Simulation summary

We ran PBEsol on the band of the antisymmetric C-O stretch of O bonded to C and Hf (one mode per cell) at the reacting site after the step OH* + CF3COOH → O2CCF3* + H2O on hydroxylated monoclinic HfO2(-111), with 2.3 terminal OH and 2.3 bridging OH per nm² (1.3 nm² cell) (remark: the product may have lower forms) and found that its average length of the stretching bonds is 1.254 Å.
When the band of the symmetric Si-H stretch of SiH2 bonded to Cl and Ge (one mode per cell) at the reacting site after the step SiH2Cl2(g) → SiH2Cl* + Cl* (at two bonded surface atoms (bare Ge and bare Ge)) on Si(110) slab with H atoms on the remaining surface sites (1.3 nm² cell) is calculated with PBEsol (remark: the product may have lower forms), the average length of the stretching bonds is 1.497 Å.
We ran r²SCAN+rVV10 on the band of the Si-O stretch of OH bonded to Si (mixed with the motion of the slab's own bonds; bend of OH bonded to Si; the higher in wavenumber of 2 such; 2 modes per cell) at the reacting site before the step O-H* + O-SiMe2(NMe2)* → (O)2SiMe2* + HNMe2 (earlier: SiMe2(NMe2)2 binds at O-H and loses NMe2 as HNMe2) on amorphous SiO2 with 4.1 OH per nm² (1.5 nm² cell) (remark: one small patch, and a learned potential made the glass) and found that its average length of the stretching bonds is 1.599 Å, its Cartesian interatomic force constant along the bond is 30.8 eV/Å² and its proportion of the band due to the named motion is 60 %.
We ran PBEsol on the band of the antisymmetric N-H stretch of weakly hydrogen-bonded NH2 bonded to Si (4 modes per cell) at the reacting site before the step N-MoF5* + NH3 → N-MoF4(NH2)* + HF (earlier: MoF6 binds at N-H and loses F as HF; one surface proton had also moved) on β-Si3N4(0001) with 6.0 NH2 and 6.0 NH per nm² (1.5 nm² cell) and found that its average length of the stretching bonds is 1.021 Å.
When the band of the O-H stretch of weakly hydrogen-bonded OH bonded to two Al (mixed with the O-H stretch of OH bonded to two Al; one mode per cell) at the reacting site after the step O-H* + SiH2Cl2 → O-SiH2Cl* + HCl on hydroxylated α-Al2O3(0001) (15.3 bridging OH/nm²) (1.4 nm² cell) is calculated with r²SCAN+rVV10 (remark: the product may have lower forms), the average length of the stretching bonds is 0.960 Å, the Cartesian interatomic force constant along the bond is 49.1 eV/Å², the proportion of the band due to the named motion is 51 % and the hydrogen-bonding distance r(H···Cl) is 2.34 Å.
We ran PBEsol on the band of the Ge-H stretch of GeH bonded to three Ge (2 modes per cell) at the reacting site before the step GeH3* → GeH* + H2(g) (at two bonded surface atoms (Ge-GeH3 and Ge-H)) on Ge(110) slab with H atoms on the remaining surface sites (1.4 nm² cell) and found that its average length of the stretching bonds is 1.553 Å.
We ran PBEsol on the band of the antisymmetric Si-H stretch of SiH3 bonded to Si (4 modes per cell) at the reacting site after the step Si2H6(g) → SiH3* + SiH3* (at the two atoms of one dimer (bare Si and bare Si)) on Si0.25Ge0.75(001)-2×1:H (termination intact outside the reaction site) (2.5 nm² cell) (remark: the product may have lower forms) and found that its average length of the stretching bonds is 1.501 Å.
We ran r²SCAN+rVV10 on the band of the antisymmetric Zn-O stretch of O bonded to four Zn (mixed with the skeletal bend at Zn bonded to two F and two O; skeletal bend at Zn bonded to F and three O; 8 modes per cell) on fluorinated wurtzite ZnO(10-10), with 11.9 F per nm² (1.3 nm² cell) and found that its average length of the stretching bonds is 1.954 Å, its Cartesian interatomic force constant along the bond is 6.7 eV/Å² and its proportion of the band due to the named motion is 56 %.
When the band of the less bonded N-H stretch of hydrogen-bonded NH2 bonded to Al (one mode per cell) at the reacting site after the step N-H* + SiMe3(NMe2) → N-SiMe3* + HNMe2 on AlN(10-10) with 1 ML NH2 atop surface Al and 1 ML H atop surface N (one per site) (0.9 nm² cell) is calculated with r²SCAN+rVV10 (remark: the product may have lower forms), the average length of the stretching bonds is 1.009 Å, the Cartesian interatomic force constant along the bond is 42.3 eV/Å² and the hydrogen-bonding distance r(H···C) is 2.46 Å.